CaLa<sub>5</sub> in P4/mmm, Zr dopant on a Ca site (ZrCa), sublattice concentration 1/4; r2SCAN; energy of substitution 0.8 eV
Cu2ZnGeTe4 in I-4, Sn substituting for Zn, 1 in 4; HSE06 (remark: doubtful); energy of substitution 2.1 eV
Cs<sub>2</sub>AgVS<sub>4</sub> in Fddd, W dopant on a vanadium site (W<sub>V</sub>), sublattice concentration 1/4; PBEsol; energy of substitution 1.8 eV
FeSi-type RuGe, Li dopant on a Ru site (LiRu), sublattice concentration 1/16; MACE-MPA-0 (machine-learned potential); energy of substitution -0.2 eV
titanium diboride (TiB<sub>2</sub>) in P-3m1, Zr dopant on a Ti site (ZrTi), sublattice concentration 1/18; vdW-DF3-opt2; energy of substitution 0.7 eV
TaPd in P4/nmm, Bi substituting for Pd, 1 in 16; r2SCAN+SOC (remark: doubtful: it includes the strain energy of another functional's geometry); energy of substitution 2.5 eV
Sr<sub>2</sub>MnTe<sub>2</sub>F<sub>2</sub> in P-4m2, Bi dopant on a Mn site (BiMn), sublattice concentration 1/4; r2SCAN; energy of substitution 2.6 eV
TaFe<sub>2</sub>Al in P4/mmm, Pb dopant on an Al site (PbAl), sublattice concentration 1/8; BLYP (remark: doubtful: it includes the strain energy of another functional's geometry); energy of substitution 3.7 eV
RuPtNi<sub>2</sub>Al<sub>4</sub> in P4/mmm, Cu dopant on a Pt site (CuPt), sublattice concentration 1/4; PET-OMat-S (machine-learned potential); energy of substitution 1.7 eV
Mg<sub>4</sub>LaZn<sub>8</sub> in C2/m, Li dopant on a Mg site (LiMg), sublattice concentration 1/8; PET-OMat-S (machine-learned potential); energy of substitution -0.2 eV
In<sub>2</sub>GaAs<sub>2</sub>Sb in Pmm2, Si dopant on a Ga site (SiGa) (next to 4 As), sublattice concentration 1/4; MACE-MPA-0 (machine-learned potential); energy of substitution 1.1 eV
FeNiSe<sub>4</sub> in C2/m, Mn dopant on a Ni site (MnNi), sublattice concentration 1/6; rVV10; energy of substitution -0.4 eV
TaWSSe3 in P3m1, Sc substituting for W (next to 6 Se), 1 in 6; rVV10; energy of substitution -1.0 eV
CaHfPd<sub>6</sub> in P4/mmm, Na dopant on a Ca site (NaCa), sublattice concentration 1/4; r2SCAN; energy of substitution 2.0 eV
ordered In<sub>0.2</sub>Ga<sub>0.8</sub>P<sub>0.4</sub>Sb<sub>0.6</sub> in Cm, S dopant on a Sb site (SSb) (next to 2 Ga and 2 In), sublattice concentration 1/9; SevenNet-l3i5 (machine-learned potential); energy of substitution -0.8 eV
ε-dititanium nitride in P4<sub>2</sub>/mnm, Nb dopant on a Ti site (NbTi), sublattice concentration 1/16; rev-vdW-DF2 (remark: doubtful: it includes the strain energy of another functional's geometry); energy of substitution 0.7 eV
LuPdSn in P31m, Hf substituting for Lu, 1 in 9; LDA (remark: doubtful: it includes the strain energy of another functional's geometry); energy of substitution 0.8 eV
SiO2 in P212121, Li substituting for Si (site 1 of 2), 1 in 8; GAM; energy of substitution 10.2 eV
rock salt indium monotelluride, Ta dopant on an In site (TaIn), sublattice concentration 1/16; r2SCAN; energy of substitution 1.0 eV
Y5Ni2Te in Fmmm, I substituting for Te, 1 in 4; LDA (remark: doubtful: it includes the strain energy of another functional's geometry); energy of substitution 0.8 eV
InGa7P5As3 in Pm, Sn substituting for Ga (site 2 of 7), 1 in 28; r2SCAN+D3(BJ) (remark: doubtful); energy of substitution 1.8 eV
spinel ZnGa2O4 in Fd-3m, Se substituting for Ga, 1 in 8; PBEsol; energy of substitution 5.9 eV
In<sub>5</sub>GaP<sub>2</sub>Sb<sub>4</sub> in Pmm2, Cd dopant on an In site (CdIn) (site 4 of 5), sublattice concentration 1/10; LDA (remark: doubtful: it includes the strain energy of another functional's geometry); energy of substitution 0.4 eV
Pt4Pd5In4 in P-1, Al substituting for In, 1 in 8; MACE-MPA-0 (machine-learned potential); energy of substitution -0.9 eV